First-principles data

| formula | space group | theory | result |
|---|---|---|---|
| CrNiV4 | P4/mmm | PBEsol | C33 314.2 GPa; C44 46.49 GPa; Poisson's ratio (Hill) 0.385; longitudinal wave velocity of the polycrystalline aggregate 6.403 km s⁻¹; transverse acoustic velocity vT in polycrystalline form 2.773 km s⁻¹; Debye temperature (elastic) 405.2 K |
| Zr2NbAu | P4/mmm | PBEsol | C33 173.3 GPa; C44 62.59 GPa; Poisson's ratio (Hill) 0.367; longitudinal wave velocity of the polycrystalline aggregate 4.372 km s⁻¹; transverse acoustic velocity vT in polycrystalline form 2.002 km s⁻¹; Debye temperature (elastic) 250.3 K |
| PbSbTi2Zr2 | I4mm | HSE06 | C33 201.1 GPa; C44 62.46 GPa; Poisson's ratio (Hill) 0.293; longitudinal wave velocity of the polycrystalline aggregate 4.947 km s⁻¹; transverse acoustic velocity vT in polycrystalline form 2.676 km s⁻¹; Debye temperature (elastic) 323.1 K |
| CMgN2 | P6_3/mmc | PBEsol | C33 389.2 GPa; C44 1.97 GPa; Poisson's ratio (Hill) 0.388 |
| InSnTi6 | P-6m2 | PBEsol | C33 232.5 GPa; C44 31.11 GPa; Poisson's ratio (Hill) 0.377; longitudinal wave velocity of the polycrystalline aggregate 5.169 km s⁻¹; transverse acoustic velocity vT in polycrystalline form 2.301 km s⁻¹; Debye temperature (elastic) 298.3 K |
| BrILi2 | I-42d | PBEsol | C33 22.86 GPa; C44 8.18 GPa; frequency of the highest optical mode at Γ in the computed cell 358.7 cm⁻¹; Poisson's ratio (Hill) 0.365; longitudinal wave velocity of the polycrystalline aggregate 2.795 km s⁻¹; transverse acoustic velocity vT in polycrystalline form 1.290 km s⁻¹ |
| Cs3FO4 | I4/mmm | PBEsol | C33 41.81 GPa; C44 4.50 GPa; Poisson's ratio (Hill) 0.318; longitudinal wave velocity of the polycrystalline aggregate 2.742 km s⁻¹; transverse acoustic velocity vT in polycrystalline form 1.417 km s⁻¹; Debye temperature (elastic) 165.1 K |
| Ba2CuFO2 | R-3m | PBEsol | C33 50.95 GPa; C44 13.22 GPa; Poisson's ratio (Hill) 0.378; longitudinal wave velocity of the polycrystalline aggregate 3.656 km s⁻¹; transverse acoustic velocity vT in polycrystalline form 1.617 km s⁻¹; Debye temperature (elastic) 196.8 K |